First-principles data

DFT (r2SCAN) predicts that tetragonal strontium tungsten oxide has a theoretical bandgap of 5.0 eV.

DFT (r2SCAN) gives WNiBe (Cmcm) a volume of 11 A^3/atom.

DFT (r2SCAN) predicts that Y2(PO4)F3 (P21/m) has a volume of 15 A^3/atom.

DFT (r2SCAN) predicts that CrV₃Se₃S (P1) has a formation enthalpy of -1.0 eV atom⁻¹.

r2SCAN0 predicts that Li₂SiF₆ (lithium silicofluoride) (P3̄1m) has a net magnetization of 0.0 μ_B/atom.

DFT (r2SCAN) predicts that Hf4Rh5Sn4 (P-43m) has a net magnetization of 0.1 μ_B/atom.

HSE06+D3 predicts that As2Se2S (P21) has a formation enthalpy of -0.1 eV atom⁻¹.

DFT-PBE gives antiperovskite Co₃PdN a net magnetization of 1.0 μ_B/atom.

HSEsol gives RaBaTe₂ (R3̄m) a formation enthalpy of -2.0 eV atom⁻¹.

DFT-PBEsol gives CsV3Sn3Sb2 (P3m1) a formation enthalpy of -0.2 eV atom⁻¹.

r2SCAN+rVV10 predicts that EuCu₂F₈ (I422) has a maximum local magnetic moment of 5.95 μB, a J_s of 0.56 T, a magnitude of the spin polarization at the Fermi level of 100 % and an E(lowest non-FM order) − E(FM) of 10 meV per magnetic atom.

DFT (r2SCAN) gives Ti4IrPtB2 (I4/mcm) a volume of 13 A^3/atom.